When Y4BSeS2 [Cmmm] is calculated with PBEsol, the formation energy is -1.7 eV per atom. We ran optB88-vdW on a sheet of Lu2SnCl2 [P-3m1] (1 layer) and found that its formation energy is -1.5 eV per atom. We ran HSE06 on MnCoFe2Pt4Pd2Ni2 [Pm] (remark: doubtful: it includes the strain energy of another functional's geometry) and found that its formation energy is -0.3 eV per atom. When Fr2ScInCl6 [Fm-3m] is calculated with r²SCAN, the formation energy is -2.1 eV per atom. We ran r2SCAN+rVV10 on a sheet of Bi2Sb4STe8 [Cm] (1 layer) and found that its formation energy is -0.1 eV per atom. We ran MACE-MPA-0 (machine-learned potential) on Ag2Cu3Al8 [Cmmm] and found that its formation energy is -0.1 eV per atom. We ran SCAN+rVV10 on ordered Na0.5Li0.5RaAgAs2 [C222] and found that its formation energy is -0.7 eV per atom. We ran r²SCAN on AuGaSe2 [P42/m] and found that its formation energy is -0.4 eV per atom. We ran PBEsol+D3 on ordered Cd0.4Hg0.6Te [Imm2] (remark: doubtful: it includes the strain energy of another functional's geometry) and found that its formation energy is -0.1 eV per atom. When InGa3Al2P6 [Pmm2] is calculated with r²SCAN, the formation energy is -0.6 eV per atom. When ordered LaScHf0.5Zr0.5Pt2 [C222] is calculated with PBEsol, the formation energy is -0.9 eV per atom. We ran SevenNet-l3i5 (machine-learned potential) on La2C2O [C2/c] and found that its formation energy is -1.3 eV per atom. When InGaAl4Sb4As2 [Cm] is calculated with PBEsol+D3 (remark: doubtful: it includes the strain energy of another functional's geometry), the formation energy is -0.2 eV per atom. When PbTiO3 [P21/m] is calculated with SevenNet-0+D3(BJ) (machine-learned potential), the formation energy is -2.3 eV per atom. Measurements on PbTiO3 (distorted CaTiO3 type, P4mm) find a formation enthalpy of -286.5 kcal/mol, or -2.485 eV/atom (298 K). When ordered Ba0.25Sr0.75CaSn [Pm] is calculated with PBEsol, the formation energy is -0.7 eV per atom. We ran r²SCAN on Pd3Ag4 [Immm] and found that its formation energy is -0.1 eV per atom.